DFT results

orthorhombic MgHfZnIn (Pmmm) by r2SCAN meta-GGA → imaginary dielectric function ε2 (interband only) at 3 eV 15, imaginary dielectric function ε2 (interband only) at 5 eV 11
tetragonal Ca2MnIr4Ge3 (P-4m2) by r2SCAN meta-GGA → mean atomic volume 17.9 Å^3/atom